Q: What does r2SCAN+rVV10 give for Li₂BaBi₂ in I4/mmm?
A: The ΔHf is -0.8 eV per atom.

Task: estimate the r2SCAN+rVV10 result for RbTlCl₂ in R3̄m.
Answer: calculated bandgap energy 4.0 eV

Q: What does r2SCAN+rVV10 give for KHfS₂ in R3̄m?
A: The mean atomic volume is 22 A^3/atom.

Q: What does r2SCAN+rVV10 give for Na₃VSeS₃ in Cc?
A: The net magnetization is 0.0 μB per atom.

Task: estimate the r2SCAN with independent particles and HSE06's gap result for SbPSe₃ in P3 (gap: HSE06, wavelength: 589, thickness: 50).
Answer: variation of the optical absorption onset with polarisation 0.00 eV, α at λ = 589 nm 20.79 per μm, maximum theoretical power conversion efficiency (PCE) of a solar absorber layer 50 nm thick 22.2 % and electronic contribution to the relative permittivity at the independent-particle level 12.46

Q: What does r2SCAN+rVV10 give for MoO2Br2 in Cc?
A: The static dielectric constant κ is 7.

Task: estimate the hybrid DFT (HSE06) result for LiAgGa₂S₄ in I4̄.
Answer: calculated lowest direct bandgap 3.21 eV

Task: estimate the DFT (r2SCAN) result for MgCd₃O₄ in Pmn2₁.
Answer: electron band mass 0.21 m_e

Task: estimate the DFT (r2SCAN) result for NbB₂ in R3̄m.
Answer: thermal pressure coefficient at room temperature (r2SCAN) 4.01 MPa/K

Q: What does r2SCAN+rVV10 give for As2O5 in P212121?
A: The calculated EP at the smallest direct gap is 0.00 eV.

Task: estimate the hybrid DFT (HSE06) result for Na₄ZnTeO₆ in C2.
Answer: net magnetization 0.0 μB per atom

Task: estimate the DFT (PBE) result for NbPdSi in Pnma.
Answer: theoretical density 8.23 g/cm3, energy above the lowest-energy combination of other phases -22 meV per atom, cohesive energy 5.78 eV per atom and DOS at EF 0.59 per eV per atom